Computed values

| Crystal | Symmetry | Case | Method | Remark | E_vac − E_CBM [eV] | experimental value |
|---|---|---|---|---|---|---|
| hexagonal BaNiO3 (barium nickelate) | P63mc | (11-20) slab, 11.2 Å film | OFR2 | - | 3.8 | - |
| BeZnS2 | I-42d | (110) surface, 7.2 Å film | DFT (LDA) | - | 3.3 | - |
| γ′-gallium selenide | R-3m | atomically thin sheet, 1 layer | TASK | - | 2.9 | GaSe (phase not stated): electron affinity = 3.35 eV |
| orthorhombic Ca2GeS4 (001) | Fddd | 11.3 Å film | r2SCAN+D3(BJ) | - | 3.8 | - |
| orthorhombic ordered Mg0.4Cd0.6Te (100) | Imm2 | 9.2 Å film | TM | - | 3.5 | - |
| pseudobrookite-type Sc2TiO5 (001) | - | 10.0 Å film | SOGGA | - | 3.9 | - |
| orthorhombic ordered Mg0.4Cd0.4Hg0.2Te (100) | Imm2 | 4.6 Å film | MS0 | - | 3.3 | - |
| Cs2Cd2OSe2 | C2/m | (010) surface, 6.5 Å film | HISS+SOC | - | 2.3 | - |
| monoclinic Na5H4F (110) | C2/m | 9.5 Å film | r2SCAN+D3(BJ)-ATM | - | 1.0 | - |
| Cs2MnBr6 | - | slab cut parallel to the (111) plane, about 12 Å thick (on the ordered crystal's own axes), with Tl for the outermost Cs | DFT-PBEsol | - | 5.7 | - |
| monoclinic ordered PtS0.5Se1.5 | Cm | atomically thin sheet, 2 layers | DFT (r2SCAN) | doubtful | 4.9 | - |
| NiGeO3 | R-3 | (0001) surface, 13.6 Å film | r2SCAN+rVV10 | - | 3.5 | - |
| hexagonal BaCuBi (11-20) | P-6m2 | 4.6 Å film | DFT (r2SCAN) | - | 2.3 | - |
| AlNbO4 | C2/c | (010) surface, 10.1 Å film | LAK | - | 3.9 | - |
| rhombohedral RbNbCl6 (11-20) | R-3m | 14.4 Å film | DFT (r2SCAN) | - | 5.3 | - |
| monoclinic TlCu3Se2 (100) | C2/m | 13.8 Å film | DFT-PBEsol | - | 3.9 | - |
| orthorhombic CsHg2GaSe4 (001) | I222 | 13.7 Å film | DFT-PBEsol | - | 4.1 | - |
| monoclinic BaWN3 (110) | C2/m | 14.9 Å film | DFT (r2SCAN) | - | 1.1 | - |
| monoclinic ordered Sb2S1.5Te1.5 | P2/m | atomically thin sheet, 1 layer | DFT (LDA) | - | 5.1 | - |
| tetragonal Fe2HfF8 (110) | I-42m | 3.5 Å film | HISS | doubtful: the run may have ended in a false, metastable or unconverged electronic or spin state | 4.2 | - |
| monoclinic LaO2 (010) | C2/m | 10.2 Å film | hybrid DFT (HSE06) | - | 0.8 | - |
| monoclinic MgTl2Cl4 (100) | C2/m | 11.6 Å film | MS0 | - | 2.9 | - |
| rhombohedral CsRbO (11-20) | R3m | 10.3 Å film | MGGAC | - | 0.9 | - |
| Mg2NiBr6 | C2/m | sheet, 1 layer | r2SCAN+D3(BJ) | - | 4.9 | - |
| tetragonal ThNAt | P4/nmm | atomically thin sheet, 2 layers | MS0 | - | 2.8 | - |
| monoclinic ordered CdS0.2Se0.2Te0.6 (010) | Cm | 4.4 Å film | DFT-PBEsol | - | 3.6 | - |
| tetragonal NaZnAsO4 (sodium zinc arsenate) | I-4 | (100) slab, 12.8 Å film | HSEsol | - | 3.8 | - |
| cubic LiCl (lithium chloride) | F-43m | (110) slab, 3.8 Å film | SCAN+rVV10 | - | 1.4 | - |
| Pb2Sn2SSe3 | P4mm | (110) surface, 11.9 Å film | DFT-PBEsol | - | 3.6 | - |
| orthorhombic LiFeO3 (100) | Pnna | 4.8 Å film | hybrid DFT (HSE06) | not the ground state | 6.3 | - |
| monoclinic RbGeF2Cl (010) | P21/m | 18.0 Å film | HISS | - | 1.9 | - |
| orthorhombic Ca2ZrO4 (010) | Pbam | 19.6 Å film | SCAN+rVV10 | - | 1.3 | - |